zinc monoselenide (space group #8), Cu dopant on a Zn site (site 3 of 6), sublattice concentration 1/18
functional: r2SCAN
remark: doubtful
total magnetic moment per cell: 0.333 μB
largest single-site spin moment (m_max): 0.121 μB